Calculated properties

Ba₄Bi₂RhIrO₁₀ (space group P1̄)
functional: r²SCAN
K_0: 84 GPa

chalcopyrite magnesium germanium diarsenide
functional: r2SCAN+rVV10
K_0: 61 GPa

wolframite-type magnesium molybdate (space group P2/c)
functional: r2SCAN+rVV10
crystallographic density D_x: 4.73 g/cm3
energy relative to competing phases: -76 meV/atom
cohesive energy (E_coh): 5.73 eV/atom

Cs₄Ta₂Ni₃Zn₂As₇ (space group P1)
functional: r2SCAN+rVV10
formation energy from the elements: -0.49 eV/atom